DFT results

Q: What does r2SCAN give for an O atom (bonded to 4 Ga at 1.98 to 2.15 Å) in am-Ga2O3 (pristine, quenched model 2) (remark: such values missed their lab check; a learned potential made the glass; the sign means little, as η is near 1)?
A: The ¹⁷O quadrupolar coupling constant C_Q is 2.65 MHz and the quadrupolar asymmetry parameter η_Q is 0.92.

Q: What does ωB97X-D3(BJ) give for gas-phase abstraction from NiCl2 by CH3 to form NiCl and CH3Cl?
A: The first reactant's reacting Ni–Cl bond length is 2.07 Å, the Mayer bond order (MBO) of the reactive Ni–Cl bond in the first reactant is 1.15 and the Hirshfeld partial charge on the Ni atom of the first reactant is 0.41 e.

Task: estimate the r2SCAN-D4//ωB97X-D3(BJ) result for gaseous PdOF (name: fluorooxopalladium) (remark: not checked against measurements).
Answer: first vertical ionization energy 10.94 eV, IE_ad 10.88 eV, vertical first electron affinity 2.86 eV, AEA 2.92 eV and VDE (anion) 3.01 eV

Task: estimate the r2SCAN+rVV10 result for NEt3 adsorbed on bare Mo(110) (undissociated, 0.89 molecules/nm²).
Answer: net Bader charge of the adsorbate -0.09 e and work function change upon adsorption -1.41 eV

Task: estimate the ωB97M-V/SMD//B3LYP-D4 with 12 explicit outer waters result for aqueous [TiF2(H2O)4]²⁺ (octahedral, singlet).
Answer: net IAO charge on the outer-sphere waters 0.84 e

Q: What does RPBE//r2SCAN+rVV10 give for the reaction Al* + 3 F* + CH4(g) → Al vacancy + AlF2(CH3)(g) + HF(g) at a top Al atom (originally bonded to 3 O and 3 F) on fluorinated α-Al2O3(0001), with 15.3 F per nm² (1.37 nm² cell) (remark: r2SCAN+rVV10 missed its lab check on which materials etch)?
A: The total reaction energy per atom removed is 4.08 eV.

Q: What does HSE06 on r2SCAN geometries give for an O atom (bonded to 3 In and 1 Zn; 2.76 Å from the defect) at interstitial H (charge +1; as a hydroxyl; nearest metals In at 2.5 Å, In at 2.6 Å, In at 2.9 Å, In at 3.2 Å and Zn at 3.2 Å) in In-Zn-O in the amorphous phase (In:Zn at. ratio 1:1) (remark: such values missed their lab check; a learned potential made the glass; includes a lasting rearrangement of the glass)?
A: The ¹⁷O quadrupolar coupling constant C_Q is 1.73 MHz.

Task: estimate the LAK on r2SCAN geometries result for an O atom (bonded to 3 In; 3.07 Å from the defect) at an O vacancy holding two H (charge 0; as two H on metals; the missing O was bonded to 2 Ga and 1 Zn; nearest metals Ga at 1.7 Å, Ga at 1.9 Å, Zn at 3.4 Å, In at 3.9 Å and Ga at 4.1 Å) in amorphous InGaZnO4 of low density (5.24 g/cm³) (remark: such values missed their lab check; a learned potential made the glass).
Answer: ¹⁷O quadrupolar coupling constant C_Q 3.97 MHz

Task: estimate the transition-state theory on ωB97M-V//r2SCAN+rVV10 result for the reaction O-H* + MoOCl4 → O-MoOCl3* + HCl on amorphous SiO2 with 4.1 OH/nm² (1.45 nm² periodic slab, gas held at 10 Pa) (remark: r2SCAN+rVV10 missed its lab check on sticking probabilities; one patch of a glass that a learned potential made; the slab has a lower form).
Answer: log10(r_net / s⁻¹) per site at 150 °C, competing reactions neglected 3.3, log10(r_net / s⁻¹) per site at 250 °C, competing reactions neglected 2.4, log10(r_net / s⁻¹) per site at 350 °C, competing reactions neglected 1.9 and log10(r_net / s⁻¹) per site at 450 °C, competing reactions neglected 1.5

Q: What does HSE06-D3(BJ)//r2SCAN+rVV10 give for the reaction ZnCl2(PMe3)2* + 2 H* (on O) → Zn vacancy holding 2 H + ZnCl2(PMe3)2(g) at a top Zn atom (originally bonded to 3 O) on pristine wurtzite ZnO(10-10) (1.34 nm² surface cell) (remark: not checked against measurements; a state may be metastable)?
A: The etch product desorption energy is 3.79 eV.

Q: What does HISS give for the point defect v_N in β-silicon nitride (P63/m, no. 176) (N sublattice position coordinated by 3 Si atoms, mean separation 1.74 Å, total spin magnetization 1 μB (charge state 0), 0 μB (charge state -1), metastable state of the 0 defect) (remark: such values missed their lab check)?
A: The emission FWHM at 0 K for electron capture in charge state 0 is 0.62 eV and the PL FWHM (0 K, hole capture, initial charge -1) is 0.63 eV.

Q: What does PBE0-D3(BJ) give for the gas-phase reaction TaBr5 + NH3 → TaBr4(NH2) + HBr?
A: The absolute value of the TS imaginary frequency is 241 1/cm, the d_TS(N-H), breaking bond is 1.614 Å, the d_TS(Ta-Br), breaking bond is 3.335 Å, the length of the incipient Br-H bond at the first-order saddle point is 1.524 Å and the length of the incipient Ta-N bond at the first-order saddle point is 2.037 Å.

Task: estimate the transition-state theory on ωB97M-V//r2SCAN+rVV10 result for the reaction SnCl4 → SnCl3* + Cl* on amorphous HfO2 with 6.7 OH/nm² (1.19 nm² periodic slab, gas held at 10 Pa) (remark: r2SCAN+rVV10 missed its lab check on sticking probabilities; one patch of a glass that a learned potential made).
Answer: log10(k/s⁻¹) from the adsorbed state at 250 °C 3.8

Q: What does B3LYP-D4/C-PCM with 12 explicit outer waters give for aqueous-phase [Cr(C6H4O2)(H2O)4]+ (octahedral, quartet, ligand bound by 2 phenolic O; ligand, in any protonation state: catecholate)?
A: The mean bond length from Cr to the ligand's phenolic O is 1.951 Å, the average chromium–water bond length is 2.026 Å, the number of hydrogen bonds accepted from the solute by outer-shell water molecules is 8 and the number of H-bonds accepted from outer-shell waters is 5.

Task: estimate the LC-ωPBE-D3(BJ)/SMD//B3LYP-D4 result for the aqueous reaction HF + InCl2(NH2)(H2O) → NH3 + InFCl2(H2O) (undissociated molecules at 1 mol/L in pure water, no explicit solvent) (remark: checked against only a few measurements; the continuum hydrates HF too weakly).
Answer: reaction free energy at 25 °C 10.5 kJ/mol

Q: What does harmonic transition-state theory on RPBE//rev-vdW-DF2 give for the reaction RuCp2* + O* → Ru(cyclo[CCHCHCHCH])(Cp)* + OH* on Ru(10-11)?
A: The lg(k_f/s⁻¹) at 200 °C, site-normalised, unit coverages is 1.0, the lg(k_f/s⁻¹) at 300 °C, site-normalised, unit coverages is 3.0, the lg(k_f/s⁻¹) at 400 °C, site-normalised, unit coverages is 4.5 and the log10 of the reverse rate coefficient in s⁻¹ per surface site at 300 °C, for unit coverages of the reacting species is -11.4.